Calculated properties

- Ca2IN (space group #166), ε_[11-20] = -2%, uniaxial: DFT-PBEsol volume 21.8 Å³ per atom
- rock-salt zirconium nitride: optB88-vdW density of states within about 0.2 eV of the Fermi level 0.338 states/eV per atom, mean Fermi velocity 10.15 10⁵ m/s